Calculated properties

[r2SCAN] La5Pd2Au (I4/mcm), neutral palladium-on-gold antisite defect, calculated in a cell of 32 atoms: mean outward shift of the defect site's first shell of neighbours = -0.038 Å, largest shift of a host atom = 0.506 Å
[r2SCAN] Ti2SiGe3 (C222), neutral germanium-on-silicon antisite defect, calculated in a cell of 36 atoms: mean outward shift of the defect site's first shell of neighbours = 0.027 Å, largest shift of a host atom = 0.045 Å
[r2SCAN] Y2Ru3PtSi4 (P-4m2), neutral ruthenium-site vacancy (site 1 of 3), calculated in a cell of 30 atoms: mean outward shift of the defect site's first shell of neighbours = -0.057 Å, largest shift of a host atom = 0.058 Å
[r2SCAN] Rh7Ni (Fm-3m), neutral nickel-site vacancy, calculated in a cell of 32 atoms: mean outward shift of the defect site's first shell of neighbours = -0.013 Å, largest shift of a host atom = 0.013 Å
[r2SCAN] tetragonal germanium phosphide, neutral phosphorus-on-germanium antisite defect, calculated in a cell of 32 atoms: mean outward shift of the defect site's first shell of neighbours = -0.049 Å, largest shift of a host atom = 0.152 Å
[r2SCAN] Sc3RuGa3Ge2 (P31m), neutral Ga-on-Ge antisite, 54-atom cell: mean outward shift of the defect site's first shell of neighbours = -0.016 Å, largest shift of a host atom = 0.050 Å
[r2SCAN] LaIr2GeSi (I4mm), neutral iridium-site vacancy, calculated in a cell of 25 atoms: mean outward shift of the defect site's first shell of neighbours = -0.205 Å, largest shift of a host atom = 0.260 Å
[PBEsol] sodium aurate (P21/m), neutral gold-site vacancy, calculated in a cell of 32 atoms: mean outward shift of the defect site's first shell of neighbours = 0.184 Å, largest shift of a host atom = 0.333 Å
[r2SCAN] BaMg2AgIn (I4mm), neutral magnesium-site vacancy, calculated in a cell of 45 atoms: mean outward shift of the defect site's first shell of neighbours = 0.006 Å, largest shift of a host atom = 0.390 Å
[r2SCAN] Sr2In (I4/mmm), neutral indium-on-strontium antisite defect, calculated in a cell of 27 atoms: mean outward shift of the defect site's first shell of neighbours = -0.198 Å, largest shift of a host atom = 0.655 Å
[r2SCAN] La3PdIn11 (P4/mmm), neutral La vacancy (12-fold site), 30-atom cell: mean outward shift of the defect site's first shell of neighbours = -0.118 Å, largest shift of a host atom = 0.180 Å
[r2SCAN] Pt2NiCu9 (Cmmm), neutral nickel-on-copper antisite defect (site 2 of 4), calculated in a cell of 24 atoms: mean outward shift of the defect site's first shell of neighbours = -0.010 Å, largest shift of a host atom = 0.015 Å